Simulation summary

formula, space group, case, functional, remark, result
4H-SiC, P63mc, "Sc on Si's site next to vanadium (V, which isn't a vacancy) on Si's site, on the quasi-cubic site of Si and the quasi-cubic site of Si, net spin 1 μB at charge -1 and 2 μB at charge -2", HSE06, the pair isn't bound at some charges; such values missed their lab check, "relaxation energy in charge state -1, from the equilibrium geometry of charge state -2 0.42 eV; SHR in charge state -1, from the geometry of charge state -2 5.2; effective harmonic phonon energy of the q = -1 potential energy curve in the -1/-2 configuration coordinate diagram 73 meV; relaxation energy in charge state -2, from the equilibrium geometry of charge state -1 0.40 eV; SHR in charge state -2, from the geometry of charge state -1 5.3; effective harmonic phonon energy of the q = -2 potential energy curve in the -1/-2 configuration coordinate diagram 69 meV"
a-InGaZnO (In:Ga:Zn = 5:1:6), -, "O atom (neighbours Zn at 1.95 Å (which has 4 O), Zn at 1.98 Å (4 O), In at 2.13 Å (5 O), Zn at 2.21 Å (4 O); 2.35 Å from the defect) at an O vacancy (charge +2; the missing O was bonded to 2 In and 2 Zn; nearest metals In at 2.2 Å, Zn at 2.5 Å, Zn at 2.5 Å, Zn at 2.9 Å and Zn at 3.2 Å)", r2SCAN ΔSCF, "not checked against measurements; a learned potential made the glass; includes a lasting rearrangement of the glass; without the cell's charged background, about 0.2 eV higher per unit of positive charge", O 1s core-level shift (CLS) from the mean O binding energy in the pristine film 0.91 eV